Q: What does DFT-r2SCAN give for Au2InSn2Si3 (Pmma)?
A: The V/N is 23.2 Å3/atom.

Q: What does r2SCAN+U+rVV10 give for Cu3Cr2F17 (C2/m)?
A: The K0 is 43 GPa.